DFT results

CrTi4N5 [I4/mmm] / r2SCAN / shortest Cr–N distance: 2.07 angstrom / shortest Ti–N distance: 2.07 angstrom
CsErGeSe3 [No. 11] / r2SCAN+rVV10 / shortest Ge–Se distance: 2.44 angstrom / shortest Er–Se distance: 2.79 angstrom / shortest Cs–Se distance: 3.58 angstrom